Simulation summary

[HSE06] Nb2WSi6 (space group C222, no. 21): density of states within about 0.2 eV of the Fermi level = 0.199 states/eV per atom